Computed values

Compound & Space group & Theory & Remark & Mixing energy relative to WV$_3$Se$_8$ and WMo$_3$Se$_8$ in the Cm structure [meV/atom] \\
\hline
MoSe$_8$V$_2$W & Cm & MACE-MPA-0 (machine-learned potential) & doubtful: it includes the strain energy of another functional's geometry & 3.898 \\